Q: What does B3LYP-D4/C-PCM with no outer waters give for the [Mn(NH₃)₅(H₂O)]2+ cation in aqueous media (octahedral, S = 5/2)?
A: The shortest bond length from Mn to ammonia is 2.273 Å, the longest bond length from Mn to ammonia is 2.286 Å and the Mn–OH2 bond length is 2.360 Å.